[r2SCAN molecular dynamics] fluorinated α-Al2O3(0001) with 5.1 terminal F and 5.1 bridging F per nm², recoil ejection of AlF2 from the surface, kick along the outward normal to the group AlF2 as a whole with ligands that it shared with its neighbours, which has 2 Al-O and 2 F-Al bonds to the surface and whose Al lies 1.61 Å below the highest atom, 1.37 nm² cell at 0 K, one trajectory after a recoil of 14.82 eV: magnetic moment within the AlF2's atomic spheres (at 8.11 fs) = 0.00 μB, magnetic moment within the AlF2's atomic spheres (at 16.72 fs) = 0.00 μB, magnetic moment within the AlF2's atomic spheres (at 27.32 fs) = 0.00 μB, magnetic moment within the AlF2's atomic spheres (at 40.53 fs) = 0.00 μB, magnetic moment within the AlF2's atomic spheres (at 54.21 fs) = 0.00 μB, magnetic moment within the AlF2's atomic spheres (at 72.61 fs) = 0.00 μB
[r2SCAN+rVV10] Ta(NMe2)5 adsorbed on chlorinated monoclinic HfO2(-111), with 2.3 terminal Cl and 6.9 bridging Cl per nm², coverage 0.76 per nm², intact: shortest nonbonded distance from adsorbate Ta to surface Cl = 4.05 Å, largest change in Ta-N bond length on adsorption = 0.016 Å, largest change in C-H bond length on adsorption = -0.010 Å
[rev-vdW-DF2] HCOO(ad) on a Rh(111) slab preloaded with 1.9 acac ligands per nm², 1.57 nm² cell, acac: acetylacetonate: shortest bond from adsorbate O to surface Rh = 2.10 Å, O-C bond length within the adsorbate = 1.26 Å, C-H bond length within the adsorbate = 1.11 Å
[HSE06 ΔSCF on r2SCAN geometries] amorphous mixed oxide of indium, gallium and zinc in the atomic proportions 1:1:4, O atom (neighbours Zn at 1.95 Å (which has 4 O), In at 2.12 Å (4 O), In at 2.15 Å (4 O), Zn at 2.26 Å (4 O); 2.56 Å from the defect) at an O vacancy (charge 0; the missing O was bonded to 1 In, 1 Ga and 2 Zn; nearest metals Ga at 1.6 Å, Zn at 1.7 Å, In at 2.1 Å, Zn at 2.6 Å and Ga at 3.3 Å) (remark: not checked against measurements; a learned potential made the glass): core-level O 1s binding-energy shift (relative to its element's mean in the defect-free film) = 0.73 eV
[RPBE at r2SCAN's lattice] 4H-SiC in P63mc, Al on Si's site next to interstitial O, 4H polytype, charge +1, Cs symmetry, local vibrational mode: the highest of 4, mainly a stretch of C-O: harmonic wavenumber = 1233 cm-1
[LAK on r2SCAN geometries] amorphous indium-gallium oxide (1:2 In:Ga), O atom (bonded to 1 In and 2 Ga; 3.53 Å from the defect) at interstitial H (charge -1; as H on metal; nearest metals Ga at 1.7 Å, Ga at 1.9 Å, In at 3.3 Å, Ga at 3.4 Å and Ga at 3.4 Å) (remark: such values missed their lab check; a learned potential made the glass; usually not the lowest form at this charge): quadrupole coupling C_Q of ¹⁷O = 4.57 MHz
[HSE06 at r2SCAN's lattice] zinc-blende GaAs, S_As-Si_Ga, charge 0, C3v symmetry, local vibrational mode: the 3rd highest of 3 (remark: may lie within the host's longitudinal optical band): harmonic wavenumber (64-site cell, one k-point) = 307 cm-1
[r2SCAN with HSE06 band edges] HfSiO4 in I41/amd, Nb on Si's site, in the growth that favours it most, with chemical potentials relative to the elements of -1.35 eV for Nb and -2.27 eV for Si (remark: not converged with the cell's size; not checked against measurements): formation energy with Fermi level at valence band top (charge +1) = -2.02 eV, formation energy with Fermi level at valence band top (charge 0) = 2.82 eV, formation energy with Fermi level at valence band top (charge -1) = 8.57 eV, formation energy with Fermi level at valence band top (charge -2) = 15.21 eV, formation energy with Fermi level at valence band top (charge -3) = 21.61 eV, formation energy with Fermi level in mid gap = 1.60 eV
[r2SCAN+rVV10] reduced-density amorphous SiO2, reaction Si-O + HCl → Si-Cl + H-O of one molecule with one Si-O bond, at one 1.62 Å bond picked as typical, with the attacked Si bonded to 4 O, and the leaving O to 2 Si at an angle of 129° to the bond, with the molecule beside it, before it reacts (remark: the glass is a bond-switching model): distance from the attacked Si to the leaving O = 1.63 Å, distance from the attacked Si to the molecule's Cl = 3.87 Å, distance from the molecule's Cl to the transferred H = 1.28 Å, distance from the leaving O to the transferred H = 2.28 Å
[RPBE ΔSCF on r2SCAN+rVV10 geometries] pristine molybdenum (110) substrate, C atom (bonded to 3 H and C) of intact adsorbed Pt(MeCp)Me3, coverage 0.89 per nm² (remark: not checked against measurements; partly dissociated, with a bond stretched by over 18%): core-level C 1s binding-energy shift (relative to C bonded to 3 H and C in gaseous Pt(MeCp)Me3, after adding the adsorbate-free surface's work function) = -1.29 eV
[rev-vdW-DF2] Si(001)-(2×1):Cl surface, band of the antisymmetric Ge-H stretch of GeH3 bonded to Ge (2 modes per cell) at the reacting site after the step GeH4(g) + Cl* → GeH3* + HCl(g) (at a surface Ge atom next to Si), 2.4 nm² cell (remark: not checked against measurements; the product may have lower forms): infrared intensity (per cell, field normal to the surface) = 0.7 km/mol
[ωB97M-V/SMD//B3LYP-D4] the intermediate in the aqueous cleavage of the Ti-N bond of Ti(OH)3-NHTi(OH)3 (a cluster model of the oxidised surface of a nitride of Ti) by acetic acid, 3 further explicit waters, etchant at 1 mol/L, a path on which the metal first binds the new group; at this point: with the bond whole and a new group other than water on the metal: Ti-N Wiberg bond order (bond to the leaving group) = 0.49